Calculated properties

BiSbIn6S12 (Pm, No. 6); r2SCAN meta-GGA; formation energy -0.6 eV per atom
Cd8SeSTe6 (Pm, No. 6); vdW-DF2 (remark: doubtful: it includes the strain energy of another functional's geometry); formation energy -0.4 eV per atom
ZrNbSe3Te (Pm); DFT-LDA (remark: doubtful: it includes the strain energy of another functional's geometry); formation energy -1.0 eV per atom
SrMg5Te2Se4 (C2); WC (remark: doubtful: it includes the strain energy of another functional's geometry); formation energy -1.3 eV per atom
inverse Heusler Mn2CoGa (F-43m); r2SCAN meta-GGA (remark: doubtful: the run may have ended in a false, metastable or unconverged electronic or spin state); formation energy -0.2 eV per atom
Co2WSiGe (Cmcm, No. 63); HSE06 hybrid DFT; formation energy 0.3 eV per atom
Sr2Au2Sb (P4/mbm, No. 127); r2SCAN meta-GGA; formation energy -0.8 eV per atom
Fe6Ga2B (P-62m, No. 189); MS-B86bl (remark: doubtful: it includes the strain energy of another functional's geometry); formation energy -0.2 eV per atom